DFT results

O/Ru(0001) (7 L O<sub>2</sub> at 400 K) | the mean of r2SCAN and BEEF-vdW | E<sub>ads</sub> of the last O atoms -2.26 eV | mean adsorption energy of oxygen -2.62 eV
Σ19(331) grain boundary in Rh, second form, with H in hole 2 and Si for its tight atom | PET-MAD (a learned potential) | average segregation energy per defect -0.364 eV | volume expansion per unit boundary area 1.19 Å
a Σ9(221) grain boundary in Ir with P in hole 1 | r2SCAN | average segregation energy per defect -1.88 eV | volume expansion per unit boundary area 0.664 Å | specific GB resistivity γ 0.6869 fΩ m²
indium replacing silicon at site 1 (surrounded by 3 Ge and 1 Si) in atomic layer 3 of sample 4 of an amorphous Ti<sub>0.50</sub>(Si,Ge)0.50 contact on Si<sub>0.5</sub>Ge<sub>0.5</sub> | r2SCAN (VASP, relaxed, spin orbit: False) | segregation energy relative to the bulk -0.558 eV | ΔΦ<sub>Bn</sub> 0.285 eV | volume change on adding the dopant 3.55 Å3
Sb-doped a-Ti<sub>0.62</sub>Si<sub>0.38</sub>/Si contact sample 2 (dopant on Si site 3, layer 1, coordination: 4 Ti + 3 Si) | PET-MAD (a learned potential, unrelaxed) | segregation energy relative to the bulk -0.198 eV
O2 on Pd(111), with oxygen at 3/8 ML, away from the pair | the mean of r2SCAN and BEEF-vdW | O<sub>2</sub> dissociation barrier height 0.66 eV | E<sub>ads</sub>(O<sub>2</sub>, dissociative) -0.334 eV | work function of the surface before the arrival of O<sub>2</sub> 6.20 eV
Si migration along the Si⁰–Si¹⁺–O pathway at the Si(111)/SiO<sub>2</sub> interface under -2.0% strain (model A, entry 18, Si–Si distance 2.39 Å, Si–O–Si angle 135°) | HSE06 (VASP, on relaxed structures, arrangements: 3, test path: True) | defect formation energy E<sub>form</sub>, taking the atom in crystalline silicon as the reference 3.55 eV | migration barrier 0.349 eV
(10-15) GB in Ru with two substitutional S solutes, one at the site of large Voronoi volume and one at the site of small Voronoi volume | PET-MAD (a learned potential) | average segregation energy per defect -1.01 eV | grain boundary energy 0.698 J m⁻² | volume expansion per unit boundary area 0.948 Å
P hopping along Si¹⁺-Si³⁺-O at a thick Si(001)/SiO2 interface, model C (entry 16: Si-Si 2.36 Å, Si-O-Si 139°) | PET-MAD (a learned potential) | defect formation energy E<sub>form</sub>, taking the atom in crystalline silicon as the reference 2.26 eV | ΔE of the hop 2.41 eV
Si(II)-O-C migration pathway for silicon at the SiO<sub>2</sub>/Si(110) interface strained by +1.5% (C substituted for Si(III), model D, across 12, Si-O-Si = 134°) | PET-MAD (a learned potential) | defect formation energy E<sub>form</sub>, taking the atom in crystalline silicon as the reference 2.22 eV | ΔE of the hop -0.992 eV
Ga-doped a-Ti<sub>0.50</sub>Si<sub>0.50</sub>/Si contact sample 19 (dopant on Si site 4, layer 2, coordination: 1 Ti + 4 Si) | r2SCAN (VASP, relaxed, force limit: 0.01) | segregation energy relative to the bulk -0.883 eV | ΔΦ<sub>Bn</sub> 0.322 eV | volume change on adding the dopant 0.940 Å3
arsenic impurity occupying silicon site 1 in plane 3, surrounded by 4 Si, at an amorphous Co<sub>0.50</sub>Si<sub>0.50</sub> contact on silicon (sample 2) | r2SCAN (VASP, relaxed, k points: 6) | segregation energy relative to the bulk -0.809 eV | ΔΦ<sub>Bn</sub> -0.572 eV | volume change on adding the dopant 1.97 Å3
atomic oxygen on the Mg monolayer supported on Pd/Pt(111) at a strain of +8.2% | r2SCAN (VASP) | E<sub>ads</sub>(O) at 1/4 ML -4.04 eV | adsorption energy of oxygen on increasing the coverage from 1/4 to 1/2 ML -3.87 eV | adsorption energy of oxygen on increasing the coverage from 1/2 to 1 ML -2.98 eV | perpendicular stretch frequency ν<sub>⊥</sub> of O adatoms at 1/4 ML 353 cm^-1
Ir Σ11(113) GB with B and H co-segregated to interstitial sites 1 and 2 respectively | r2SCAN | average segregation energy per defect -0.694 eV | grain boundary energy -1.21 J m⁻² | volume expansion per unit boundary area 0.784 Å | specific GB resistivity γ 0.5535 fΩ m²
a Σ13(510) grain boundary in Mo with O in hole 1 | PET-MAD (a learned potential) | average segregation energy per defect -2.18 eV | grain boundary energy 0.304 J m⁻² | volume expansion per unit boundary area 0.255 Å
Be migration along O-Ge-O (Ge substituting for Si⁴⁺) at the Si(110)/SiO<sub>2</sub> interface under +4.0% strain (model B, around site 8, Si-O-Si angles 129° and 139°) | PET-MAD (a learned potential) | ΔE of the hop -0.137 eV | migration barrier 0.591 eV